Q: What does HSE06 (relaxed in HSE06) + transition-state theory with r2SCAN prefactors give for F on O's site in amorphous In-Ga-Zn oxide (In:Ga:Zn = 2:1:2) (mean over sites) (remark: a learned potential made the glass; not checked against measurements; a lower hop is often missed; one hop doesn't show how mobile it is)?
A: The log10 of the lowest-barrier hop's rate per second (charge +1, F moves to another place, at 100 °C) is -6.5, the log10 of the lowest-barrier hop's rate per second (charge +1, F moves to another place, at 250 °C) is -0.8 and the log10 of the lowest-barrier hop's rate per second (charge +1, F moves to another place, at 400 °C) is 2.3.

Task: estimate the HSE06 (relaxed in HSE06) + transition-state theory with r2SCAN prefactors result for an O vacancy holding two H in amorphous In-Ga-Zn oxide (In:Ga:Zn = 3:2:1) (mean over sites) (remark: a learned potential made the glass; not checked against measurements; in r2SCAN it would probably ionise first at some sites).
Answer: log10 of the lowest-barrier hop's rate per second (charge 0, from two H on metals to one H on metal and a hydroxyl, at 100 °C) -2.5, log10 of the lowest-barrier hop's rate per second (charge 0, from two H on metals to one H on metal and a hydroxyl, at 250 °C) 1.9 and log10 of the lowest-barrier hop's rate per second (charge 0, from two H on metals to one H on metal and a hydroxyl, at 400 °C) 4.4

Q: What does HSE06 + transition-state theory with r2SCAN prefactors give for H interstitial in 1:1:1 (In:Ga:Mg) amorphous In-Ga-Mg oxide (mean of the values at the individual sites) (remark: a learned potential made the glass; not checked against measurements; in r2SCAN it would probably ionise first at some sites)?
A: The log10 of the lowest-barrier hop's rate per second (charge -1, H moves among the metals, at 100 °C) is 1.7, the log10 of the lowest-barrier hop's rate per second (charge -1, H moves among the metals, at 250 °C) is 5.0 and the log10 of the lowest-barrier hop's rate per second (charge -1, H moves among the metals, at 400 °C) is 6.8.

Q: What does HISS + transition-state theory with r2SCAN prefactors give for substitutional Cl at the O site in a-InGaZnO with In:Ga:Zn = 2:2:1 (mean of the values at the individual sites) (remark: a learned potential made the glass; not checked against measurements; a lower hop is often missed; one hop doesn't show how mobile it is)?
A: The log10 of the lowest-barrier hop's rate per second (charge +1, Cl moves to another place, at 100 °C) is -3.6, the log10 of the lowest-barrier hop's rate per second (charge +1, Cl moves to another place, at 250 °C) is 1.3 and the log10 of the lowest-barrier hop's rate per second (charge +1, Cl moves to another place, at 400 °C) is 4.0.